{"formula": "non-crystalline InGaZnO4 formed by cooling at 3 kelvin per picosecond", "case": "In atom (bonded to 6 O; 3.77 Å from the defect) at interstitial H (charge +1; as a hydroxyl; nearest metals Zn at 2.4 Å, In at 2.6 Å, In at 2.7 Å, Zn at 2.9 Å and Zn at 3.0 Å)", "xc": "r²SCAN", "remark": "not checked against measurements; a learned potential made the glass; without the cell's charged background, about 0.2 eV higher per unit of positive charge; with the core hole its sign may differ", "initial-state chemical shift of the In 1s binding energy from its mean in the defect-free film [eV]": 0.45, "In 1s BE shift (initial state only, same atom, defective minus pristine) [eV]": 0.08}